{"compound": "Ti2NbS6", "space_group": "C2/m, No. 12", "method": "r2SCAN+rVV10", "bulk modulus K [GPa]": 43}
{"compound": "Rb3CuGe4", "space_group": "Pmmn, No. 59", "method": "r2SCAN", "electron density-of-states effective mass [m_0]": 0.92, "conduction-band effective DOS at room temperature [per cm³]": 2.2e+19, "energy distance from the lowest conduction band to the next [eV]": 0.00, "effective mass of a hole (m*h) [m_0]": 0.54, "DOS effective mass m*_DOS (holes) [m_0]": 3.3, "hole effective density of states (Nv) at room temperature [per cm³]": 1.5e+20}